DFT results

Q: What does PBEsol on HSE06 geometries give for the B-H pair ($\mathrm{B_{Si}}$–$\mathrm{H_{i}}$) in low quartz (silica) (charge -1, spin 1/2, about C1 symmetry, nucleus: O with 2 Si at 1.61 Å, 2.43 Å from the atom with the most spin) (remark: this charge is never the stable one)?
A: The a$_{iso}$(¹⁷O) is -12.7 MHz, the anisotropic part b of the ¹⁷O hyperfine interaction (A∥ = a$_{iso}$ + 2b) is -3.74 MHz, the ¹⁷O NQCC is -5.17 MHz and the net unpaired spin inside the atomic Voronoi polyhedron is 0.022 electrons.